Computed values

We ran DFT-r2SCAN on SrZrPt (space group F-43m) (remark: the magnetic order is undecided) and found that its net spin moment is 0.0 Bohr magnetons per atom.

When Tc3Mn (space group No. 221) is calculated with DFT-r2SCAN, the net spin moment is 0.0 Bohr magnetons per atom.

When ErZnGa (space group P63mc) is calculated with DFT-r2SCAN (remark: 4f moments left out), the net spin moment is 0.0 Bohr magnetons per atom.

When CdSb2Se (space group No. 194) is calculated with r²SCAN+rVV10, the net spin moment is 0.0 Bohr magnetons per atom.

When YSeS (space group No. 129) is calculated with DFT-r2SCAN, the net spin moment is 0.0 Bohr magnetons per atom.

We ran r²SCAN+rVV10 on Nd3HfAs5 (space group P63/mcm) (remark: 4f moments left out) and found that its net spin moment is 0.0 Bohr magnetons per atom.

We ran HSE06+D3 on SnS (space group C2/m) and found that its net spin moment is 0.0 Bohr magnetons per atom.

When CuZnP (space group No. 216) is calculated with DFT-HSE06, the net spin moment is 0.0 Bohr magnetons per atom.

We ran DFT-PBEsol on TiRh2As (space group No. 225) and found that its net spin moment is 0.0 Bohr magnetons per atom.

When LiCaCd (space group No. 63) is calculated with DFT-r2SCAN, the net spin moment is 0.0 Bohr magnetons per atom.

When SrAu4As2 (space group No. 166) is calculated with DFT-r2SCAN, the net spin moment is 0.0 Bohr magnetons per atom.

We ran r²SCAN+rVV10 on La2H5 (space group No. 123) and found that its net spin moment is 0.0 Bohr magnetons per atom.

When Pb2In2Te3 (space group No. 166) is calculated with r²SCAN+rVV10, the net spin moment is 0.0 Bohr magnetons per atom.

When K2S2O7 (space group No. 12) is calculated with DFT-r2SCAN, the net spin moment is 0.0 Bohr magnetons per atom.

We ran r²SCAN+U on MnFeO3 (space group No. 2) and found that its net spin moment is 0.2 Bohr magnetons per atom.

When InS (space group R-3m) is calculated with DFT-r2SCAN, the net spin moment is 0.0 Bohr magnetons per atom.